DFT results

[r2SCAN+rVV10] OH-terminated α-cristobalite SiO₂(101) with 4.9 OH nm⁻² as single silanols, reaction O-W(NtBu)2(NMe2)* + H → O-W(NtBu)2* + HNMe2 (ligand's removal by a hydrogen atom; following O-H* + W(NtBu)2(NMe2)2 → O-W(NtBu)2(NMe2)* + HNMe2; the grafted W is bonded to one O of the surface), periodic cell with a 1.63 nm² cross section: vibrational zero-point contribution to the saddle-point energy relative to the reactants at infinite separation = 0.14 eV, ZPE(separated products) − ZPE(separated reactants) = 0.26 eV
[r2SCAN meta-GGA] alpha-GaN, Na_Ga center, charge -1, Cs but nearly C3v symmetry, local vibrational mode: the 4th highest of 8, mostly of atoms other than the defect's Na (remark: may lie within the host's longitudinal optical band): KE(N)/KE(mode) for N at 2.19 Å from defect Na (higher ratio of 2 such atoms) = 0.38, proportion of the vibrational mode's kinetic energy carried by an N neighbour 2.19 Å away from the Na of the defect (lesser share of 2 such neighbours) = 0.24, squared amplitude of the normalised mass-weighted eigenvector on one N atom at a distance of 2.20 Å from the defect Na = 0.08
[PBEsol + Landauer transport] F impurity in a Σ5(001) twist boundary of FCC Ir, substitutional (Ir replaced), solute loading 1.35 atoms per nm² (remark: the same calculation in r2SCAN missed its lab check on pure metals' clean boundaries; may not be converged): ΔRA relative to the clean boundary = 0.046 fΩ m², resistance–area product (RA) = 0.647 fΩ m², average reflection probability R = 56.9 %, Landauer G/A = 0.8798 ×10¹⁵ S/m²
[RPBE on r2SCAN geometries] Ni2Al3 in P-3m1, Zn migration by the vacancy mechanism, on Al's site, paired with a vacancy of Al, rich limits set by the pure elements or spontaneous vacancies, ignoring other compounds (remark: the same calculation in r2SCAN missed its lab check; an upper bound; diffusion in real samples may be far faster): Q with thermal equilibrium vacancies (Ni-rich limit) = 2.45 eV, Q with thermal equilibrium vacancies (Al-rich limit) = 3.44 eV
[LAK on r2SCAN geometries] MgZnO₂ (Pmc2₁) with 12.5% Ga substitution for Zn (2.6×10²¹ cm⁻³), ordered alloy phase, periodic dopants in the neutral charge state, undoped r2SCAN lattice vectors, spin-orbit effects omitted (remark: not checked against measurements): number of delocalised electrons contributed per dopant = 1
[LAK on r2SCAN geometries] amorphous In-Ga oxide (In:Ga = 2:1), O atom (bonded to 4 In; 3.29 Å from the defect) at an O vacancy (charge +2; the missing O was bonded to 1 In and 2 Ga; nearest metals Ga at 2.1 Å, Ga at 2.2 Å, In at 2.3 Å, Ga at 3.2 Å and In at 3.5 Å) (remark: such values missed their lab check; a learned potential made the glass): ¹⁷O C_Q = 1.60 MHz
[transition-state theory on r2SCAN+rVV10] silicon-rich amorphous SiN:H containing 13 at.% hydrogen (modeled as Si₅₂N₅₆H₁₆), one NH3 molecule, at one cell's bottleneck, in a ring of 8 Si and 7 N atoms, centred 1.47 Å from the nearest atom of the undisturbed glass, closest contact H to H 1.57 Å (remark: not checked against measurements; the glass is a bond-switching model; may hold only below about 10^5 Pa; for the intact gas, which may also react with the glass; one of the path's saddles is unconfirmed, so the barrier may be too low; a lower path may be missing; uncertain by an order of magnitude or more; a real film may be far more permeable): cell-specific log10 permeability (mol/(m s Pa), dilute gas, T = 25 °C) = -71.9
[RPBE at r2SCAN's lattice] 4H-SiC in P63mc, S on Si's site, 4H polytype, charge -1, Cs symmetry: S–C separation averaged over 3 neighbours of the defect's sulfur atom (96-site supercell, single-k-point sampling) = 1.898 Å
[r2SCAN + one-dimensional multiphonon theory with HSE06 coupling] monoclinic ZrO₂, vanadium substituting for Zr, net spin moment: 1 μB for charge +2, 0 μB for charge +1 (remark: the same atoms are lower as another defect; one charge would lose its carrier to a band; the host also self-traps holes; from an extrapolated curve; such values missed their lab check badly, and real capture can be far faster): direct multiphonon hole capture cross-section at 300 K, charge state +1 = 4.1e-23 cm²
[r2SCAN meta-GGA] Se-substituted β-Ga₂O₃ (C2/m, Se on Ga sites, Se/(Se+Ga) = 4.17 at.%, 1.6×10²¹ cm⁻³), neutral periodic dopants (4 O neighbours), undoped r2SCAN lattice, m site symmetry (remark: not checked against measurements; another form is close in energy, and other methods may prefer it): mean stress-free linear lattice strain = 0.444 %, lattice strain along a if the cell were freed = 0.354 %, strain along the b lattice vector with the cell unconstrained = 0.426 %, lattice strain normal to a and b if the cell were freed = 0.552 %, lattice strain Δa/a0 normalised by the number of dopant atoms per unit volume = 2.80 Å³, calculated shift in band-gap energy when only the dopants' lattice strain is included = -0.107 eV
[ωB97M-V//ωB97X-D3(BJ)] the gas-phase dissociation GaH2(hmds)⁺ → GaH(hmds)⁺ + H, hmds: bis(trimethylsilyl)amido (remark: not checked against measurements): dissociation energy at 0 K = 1.23 eV
[optB88-vdW//rev-vdW-DF2] Si₂Cl₆ on the N(CH₃)₂-modified Mo₃Si(110) slab (silicon termination, initial N(CH₃)₂ surface density 3.0 per nm²), simulation cell of 1.35 nm² in the surface plane (remark: the same calculation in rev-vdW-DF2 missed its lab check on clean surfaces): surface binding energy of the adsorbate, Eb (negative if bound) = -0.65 eV